Simulation summary

formula  space group  case  theory  result
YSeO3F  P21/m, monoclinic  under uniaxial strain of +1.5% in the [100] direction  SCAN0  computed minimum direct band gap 6.513 eV
CdCN2  I-42d, tetragonal  -  optB88-vdW  electron effective mass m* 0.83 m_0